{"formula": "gaseous bis(bis(trimethylsilyl)amido)germanium (Ge(hmds)2)", "case": "N atom (bonded to 2 Si and Ge; one of 2 alike), gas phase, single molecule", "xc": "r2SCAN+rVV10", "shortest N–Si bond length [Å]": 1.75, "maximum N–Si bond length [Å]": 1.76, "length of the N–Ge bond [Å]": 1.88}
{"formula": "bare Co(0001)", "case": "N atom (in H5NSi3; bonded to 3 Si, and to Co of the surface) of reacted trisilylamine (split into H8NSi3 (on Co) and H (on Co)), coverage 1.19 per nm²", "xc": "r2SCAN+rVV10", "remark": "other products may be lower", "shortest N–Si bond length [Å]": 1.78, "maximum N–Si bond length [Å]": 1.79, "adsorbate–substrate bond distance d(N–Co) [Å]": 2.23, "height along the surface normal, measured from the adsorbate-free slab's topmost heavy atom [Å]": 2.2}
{"formula": "amorphous Si3N4 surface with 4.3 NH2 and 4.3 NH groups per nm²", "case": "surface N atom (bonded to 3 Si; 3.7 Å below the adsorbate-free surface's top heavy atom) beside intact adsorbed ZrCp(NMe2)3, surface coverage 0.86 nm⁻²", "xc": "r2SCAN+rVV10", "remark": "one small patch, and a learned potential made the glass; the surface is metastable, as it has a lower form; partly dissociated, with a bond stretched by over 18%; a bond of the surface opens", "shortest N–Si bond length [Å]": 1.73, "maximum N–Si bond length [Å]": 1.81}
{"formula": "bare Ge(100) p(2×2) surface with tilted dimers", "case": "N atom (in H8NSi3; bonded to 3 Si) of reacted trisilylamine (split into H8NSi3 (on Ge) and H (on Ge)), surface coverage 0.78 nm⁻²", "xc": "r2SCAN+rVV10", "remark": "other products may be lower", "shortest N–Si bond length [Å]": 1.72, "maximum N–Si bond length [Å]": 1.76, "height along the surface normal, measured from the adsorbate-free slab's topmost heavy atom [Å]": 1.8}